When a neutral C interstitial in BaCaMgZn (F-43m) (32-atom cell, from the pure elements) is calculated with DFT (PBEsol), the E_f is 1.49 eV. We ran DFT (r2SCAN) on Ge substituting for Al (next to 4 As) in GaAl3P2As2 (P-4m2) (1 in 12) and found that its substitution energy is 2.04 eV. When As substituting for Se (As(Se)) (6-fold site) in scandium(III) selenide (#166) (1 in 21) is calculated with PET-MAD-S 1.6+D3(BJ) (machine-learned potential), the substitution energy is 1.46 eV. We ran SevenNet-0 (machine-learned potential) on Zn4Mg4TeSSe6 (#8) and found that its V/N is 25.5 Å3/atom. When Pb substituting for Al (Pb(Al)) in silver aluminum sulfide (#156) (1 in 9) is calculated with AM05 (remark: doubtful: it includes the strain energy of another functional's geometry), the substitution energy is 3.04 eV. When the (110) surface plane of Cr2MoW3 (#123) (4.3 Å film) is calculated with hybrid DFT (HSE06), the DOS within ~0.2 eV of EF is 0.827 states/eV per atom. We ran DFT (r2SCAN) on Sc substituting for Ca (Sc(Ca)) (10-fold site) in Pt2Ca5 (#2) (1 in 20) and found that its substitution energy is 0.20 eV. When Co substituting for Zn (Co(Zn)) (12-fold site) in Zn3Hf3N (#227) (1 in 12) is calculated with DFT (r2SCAN), the DOS within ~0.4 eV of EF is 0.535 states/eV per atom. When CoRh2Ir8 (#12) is calculated with MACE-MPA-0 (machine-learned potential), the V/N is 14.1 Å3/atom. We ran N12 on the (010) surface plane of CrHf2N3 (#71) (8.9 Å film) and found that its calculated band gap Eg is 0.00 eV. We ran GAM on the (110) surface plane of HgMnK2Cl6 (#2) (10.8 Å film) (remark: not the ground state) and found that its highest spin moment of any atom is 4.529 μB. When a neutral Mg vacancy (14-fold site) in Mg4Zn3 (P6/mmm) (42-atom cell) is calculated with DFT (r2SCAN), the average nearest-neighbor outward relaxation at the defect site is -0.047 Å and the maximum atomic displacement in the host lattice is 0.220 Å. When Ni2AgAl3 (P3m1) is calculated with DFT (PBEsol), the elastic tensor component C33 is 266.0 GPa, the elastic tensor component C44 is 45.57 GPa, the Poisson's ratio (Voigt–Reuss–Hill average) is 0.336, the polycrystalline longitudinal sound velocity is 5.577 km s⁻¹, the speed of sound (shear waves, polycrystal) is 2.774 km s⁻¹ and the elastic-constant Debye temperature TD is 387.2 K. When the (001) surface plane of SnN2 (#205) (12.7 Å film) is calculated with TASK, the calculated minimum direct band gap is 1.393 eV. When K substituting for Ba (K(Ba)) in SnMgBaAs2 (#9) (1 in 6) is calculated with DFT (r2SCAN), the DOS within ~0.4 eV of EF is 0.121 states/eV per atom. When the (010) surface plane of NiHfGe (#62) (9.6 Å film) is calculated with DFT (PBEsol), the vacuum work function is 4.42 eV. We ran DFT-LDA on Bi2In12AgCu (#139) and found that its DOS within ~0.4 eV of EF is 0.431 states/eV per atom. When BiRhSe (#198) is calculated with r2SCAN+D3(BJ)-ATM, the V/N is 21.0 Å3/atom. When P substituting for O (site 4 of 4) in NbVO5 (Pnma) (1 in 20) is calculated with r2SCAN+D3(BJ), the net spin magnetic moment per cell is 1 μB and the highest spin moment of any atom is 0.419 μB. We ran DFT (PBEsol) on neutral In on the Bi site (In(Bi)) in BiInO4 (#13) (24-atom cell) and found that its net spin magnetic moment per cell is 2 μB and its highest spin moment of any atom is 0.461 μB. When Pb substituting for Al (Pb(Al)) (site 2 of 4) in Al4Ga2AsSb5 (#156) (1 in 16) is calculated with DSH (remark: doubtful), the net spin magnetic moment per cell is 0.000 μB and the highest spin moment of any atom is 0.000 μB. When the (11-20) surface of Ga3AlAs3Sb (R3m) (10.2 Å film) is calculated with hybrid DFT (HSE06), the mean nearest-neighbour distance is 2.466 Å, the height difference between the highest and lowest nuclei in the film is 9.254 Å and the minimum distance between any two atoms is 2.419 Å. When the (11-20) surface plane of Pb2SrTe3 (#164) (11.5 Å film) is calculated with SOGGA, the E_vac − E_VBM is 4.29 eV. We ran DFT (r2SCAN) on Ru10CrV (#1) and found that its DOS within ~0.4 eV of EF is 0.899 states/eV per atom and its mixing energy relative to CrRu5 and VRu5 in the Cm structure is -0.303 meV per atom.